{"compound": "Mn3Fe4", "space_group": "R3m", "system": "(11-20) slab, 6.1-Å-thick slab", "method": "MEAM (force field)", "remark": "not the ground state", "surface energy [J/m²]": 1.97}
{"compound": "ordered In0.5Ga0.5Bi", "space_group": "I-42d", "system": "(110) slab, 9.2-Å-thick slab", "method": "r2SCAN+rVV10", "remark": "doubtful: it includes the strain energy of another functional's geometry", "surface energy [J/m²]": 0.46}
{"compound": "CoAuIn3", "space_group": "P3m1", "system": "(11-20) slab, 6.7-Å-thick slab", "method": "DFT (PBEsol)", "surface energy [J/m²]": 0.94}
{"compound": "ordered Cd0.5Hg0.5S", "space_group": "P3m1", "system": "(11-20) slab, 6.2-Å-thick slab", "method": "r2SCAN meta-GGA", "remark": "doubtful: it includes the strain energy of another functional's geometry", "surface energy [J/m²]": 0.34}
{"compound": "Ni3CuSn3", "space_group": "Cm", "system": "(010) surface, 10.1 Å film", "method": "r2SCAN meta-GGA", "surface energy [J/m²]": 1.14}
{"compound": "SrMg2As2", "space_group": "P-3m1", "system": "(10-11) slab, 16.9-Å-thick slab", "method": "PET-OMAD-S (machine-learned potential)", "surface energy [J/m²]": 0.51}
{"compound": "TiAl2", "space_group": "P6_3/mmc", "system": "(10-10) slab, 4.4-Å-thick slab", "method": "BEEF-vdW", "remark": "doubtful: it includes the strain energy of another functional's geometry", "surface energy [J/m²]": 1.62}
{"compound": "Pd3NiSb8", "space_group": "R-3", "system": "(0001) surface, 7.4 Å film", "method": "DFT (PBEsol)", "surface energy [J/m²]": 0.99}